DFT results

formula & space group & theory & result \\
\hline
CuTiSb & I4/mmm & DFT (r2SCAN) & plasma energy ħω_p 3.42 eV; root-mean-square Fermi velocity 3.93 ×10⁵ m/s; ρ_0 × λ 17.3 ×10⁻¹⁶ Ω m²; smallest principal plasma frequency 2.37 eV; maximum plasma energy ħω_p 3.84 eV; product of bulk resistivity and mean free path (ρ_0λ) along the optimal axis 14.3 ×10⁻¹⁶ Ω m² \\
Hf2MoCr3 & R-3m & DFT (r2SCAN) & DOS at the Fermi level (SOC included) 0.57 per eV per atom \\
Li2Ag2Al & C2/m & DFT (r2SCAN) & spectral width of the hyperbolic regime 0.00 eV; interband ε_2 averaged over 800–2500 nm 11 \\
C6H18F4O2P2Si & P21/c & DFT (r2SCAN) & r2SCAN-calculated gap in the absence of spin-orbit effects 7.04 eV \\
CaAgLiI4 & Imma & r2SCAN+rVV10 & occupation n_4d per Ag atom 10; barycentre of the filled part of the Ag 4d band referenced to the valence band edge E_v -2.50 eV; occupation n_5p per I atom 5.6; barycentre of the filled part of the I 5p band referenced to the valence band edge E_v -1.67 eV \\
FrCdAuS2 & Cmme & r2SCAN + SOC & valence-band spin splitting 0.00 meV; valence-band spin-splitting coefficient α 0.00 eV Å; conduction-band spin splitting 0.00 meV; conduction-band spin-splitting coefficient α 0.00 eV Å \\
Cr4PuS8 & R-3m & DFT (r2SCAN) & total magnetic moment per atom 0.77 Bohr magnetons per atom \\
Pd5Mn3 & P4/mmm & DFT (r2SCAN) & plasma energy ħω_p 3.92 eV; root-mean-square Fermi velocity 5.83 ×10⁵ m/s; ρ_0 × λ 20.5 ×10⁻¹⁶ Ω m²; smallest principal plasma frequency 3.25 eV; maximum plasma energy ħω_p 4.22 eV; product of bulk resistivity and mean free path (ρ_0λ) along the optimal axis 17.5 ×10⁻¹⁶ Ω m² \\
YCuAs2 & P4/nmm & DFT (r2SCAN) & mass per unit volume 6.70 g/cc \\
NiSrBa3 & Pm-3m & DFT (r2SCAN) & occupation n_5p per Ba atom 6.0; occupied Ba 5p band center relative to the Fermi level -14.24 eV; occupation n_3d per Ni atom 9.2; occupied Ni 3d band center relative to the Fermi level -1.30 eV \\
Ga2Hg3I2 & P2/m & r2SCAN+rVV10 & mean atoms-in-molecules (AIM) basin volume for Hg 33.1 Å^3; mean atoms-in-molecules (AIM) basin volume for Ga 20.0 Å^3; mean atoms-in-molecules (AIM) basin volume for I 41.1 Å^3 \\
Sn4Au4Y3 & Immm & DFT (r2SCAN) & σ_abs/V for a small spherical nanoparticle in water at λ = 400–700 nm 12 μm²/μm³; σ_abs/V for a small spherical nanoparticle in water at λ = 700–1350 nm 4.5 μm²/μm³ \\
Cu3(CO3)2(OH)2 & P21/c & r2SCAN+U & occupation n_3d per Cu atom 9.2; barycentre of the filled part of the Cu 3d band referenced to the valence band edge E_v -3.40 eV; occupation n_1s per H atom 0.3; barycentre of the filled part of the H 1s band referenced to the valence band edge E_v -6.77 eV; occupation n_2p per C atom 1.4; barycentre of the filled part of the C 2p band referenced to the valence band edge E_v -6.31 eV \\
Ca5Sn2P6 & Pbam & DFT (r2SCAN) & formation energy per atom -1.00 eV atom⁻¹ \\
SrAu2GaAl & P4/nmm & DFT (r2SCAN) & mean atomic volume 21.3 Å^3/atom \\
Ti6BP2 & P-62m & DFT (r2SCAN) & mean atomic volume 14.0 Å^3/atom \\